Compound & Symmetry & Case & Functional & Result \\
\hline
Li5 Nb1 O5 & C2/m, No. 12 & (010) slab, top layer Li5 Nb1 O5, then Li5 Nb1 O5 & r2SCAN & filled surface states above valence top 0.15 eV; tensile surface stress averaged over directions 1.7 N/m \\
RbFeS2 & Immm & (010) surface, ending in S over Rb2Fe2S2 & r2SCAN+rVV10 & filled surface states above valence top 0.26 eV; empty surface states below conduction bottom 0.12 eV; tensile surface stress averaged over directions -0.3 N/m \\
O5 Pd1 Te2 & C2/c, No. 15 & (100) slab, top layer Te, then 2 O & r2SCAN+rVV10 & filled surface states above valence top 0.14 eV; tensile surface stress averaged over directions 0.1 N/m \\
Al4 C1 O4 & Cmc2$_{1}$, No. 36 & (010) slab, top layer O (out of CO), then C (out of CO) and 2 Al & r2SCAN & filled surface states above valence top 2.02 eV; empty surface states below conduction bottom 0.12 eV; tensile surface stress averaged over directions -0.8 N/m \\
Ba1 Cl1 O2 Sb1 & Cmcm, No. 63 & (130) slab, top layer Cl, then SbO$_{2}$ & r2SCAN & filled surface states above valence top 0.16 eV; tensile surface stress averaged over directions 0.4 N/m \\
Sr2Hf3O8 & C2/m & (31-1) surface, ending in 2 O over Hf & r2SCAN & filled surface states above valence top 0.33 eV; tensile surface stress averaged over directions 0.5 N/m \\
CdCl2-type NiI$_{2}$ & - & (10-11) slab, top layer I, then Ni & r2SCAN+U+rVV10 & filled surface states above valence top 0.34 eV; tensile surface stress averaged over directions 0.5 N/m \\
Wadsley–Roth Nb$_{9}$O$_{21}$(PO$_{4}$) & I-4, No. 82 & (120) slab, top layer O, then O, O, O and O & r2SCAN & filled surface states above valence top 0.61 eV; empty surface states below conduction bottom 0.34 eV; tensile surface stress averaged over directions 1.0 N/m \\